rhombohedral Li₄Mg₂PbSn (#166) by r2SCAN => density of states within about 0.2 eV of the Fermi level 0.203 states/eV per atom
InGaAsP (R3m) by PBE => formation energy -0.25 eV per atom
monoclinic RbNaH₂O₂ (#6), -2% strain applied along the [001] axis by PBEsol => volume 15.4 Å³ per atom
gamma-Li₂BeSiO₄, -0.5% isotropic strain within the (001) plane by PBEsol => mean electron effective mass 0.56 electron masses
trigonal Ti₂Mo₂CN₃ (#156) by PET-OMat-S (machine-learned potential) (remark: without LO-TO splitting) => highest zone-center phonon frequency 662 cm⁻¹
Ga2Se2Te (R3m) by PBE+D3(BJ) => formation energy -0.34 eV per atom
orthorhombic Y₄Al₄Ge₃Si (#38) by r2SCAN => density of states within about 0.4 eV of the Fermi level 0.272 states/eV per atom
tetragonal GeSi₂ (#119) by LDA (remark: without LO-TO splitting) => highest zone-center phonon frequency 481 cm⁻¹